Calculated properties

Bi1 S3 Sb1, two-dimensional structure
functional: PBE+D3(BJ)
remark: doubtful: it includes the strain energy of another functional's geometry
mixing energy relative to isostructural Sb₂S₃ and Bi₂S₃ sheets: 7.530 meV/atom